First-principles data

* Ta4SnC2As (space group P-6m2), (11-20) surface, 4.9 Å film: PBEsol electron work function 3.95 eV
* TiCuAl2 (space group Cm), W substituting for Ti, 1 in 9: PBEsol DOS near EF (about ±0.4 eV) 0.629 states/eV per atom
* Nb3Ag2 (space group I4/mmm): PET-MAD-S 1.6 (machine-learned potential) GH 40.44 GPa, aggregate Young's modulus Y (VRH) 110.6 GPa, C11 172.4 GPa, C12 138.4 GPa, C13 106.8 GPa, C33 206.1 GPa
* TaW4Mo (space group No. 11), point defect Zr_Ta, 1 in 4: HSE06 DOS near EF (about ±0.4 eV) 0.337 states/eV per atom
* YScAl2N4 (space group P2/m), Sn substituting for Sc, 1 in 4: r2SCAN a 5.378 Å, b-axis lattice constant 3.119 Å, lattice parameter c 5.381 Å, average bond length at the dopant site (6 nearest neighbors) 2.239 Å, change in average atomic volume 0.083 %
* Sr2AsCl (space group No. 166): r²SCAN-L computed Eg 1.61 eV
* TiCoSi (space group P-62m): optPBE-vdW (remark: doubtful: the average over energy may be far from the value at the Fermi level itself, and can even change the other way) DOS near EF (about ±0.4 eV) 0.721 states/eV per atom
* Bi5Sb7 (space group No. 8), (010) face, 13.2 Å film: r2SCAN (remark: doubtful: the cells may differ in a second way, such as a distortion that only some of them made, so their differences needn't come from the stated change) surface energy σ 0.45 J m-2